Computed values

[HSE06 hybrid DFT] YAlNb2O8 (C2) (remark: doubtful: it includes the strain energy of another functional's geometry): energy of mixing ΔE_mix (reference states: YNbO4 and AlNbO4, both in space group C2/c) = 81.05 meV/atom